Within HSE, Bi₂Au₂AgK₂Fr (C2/m) is found to have an average distance from Au to its 2 nearest neighbors of 2.755 Å and an average distance from Ag to its 2 nearest neighbors of 2.808 Å.

Within r²SCAN, Bi₄AuAg₃Cs₈ (C2/m) is found to have an average distance from Au to its 2 nearest neighbors of 2.760 Å and an average distance from Ag to its 2 nearest neighbors of 2.772 Å.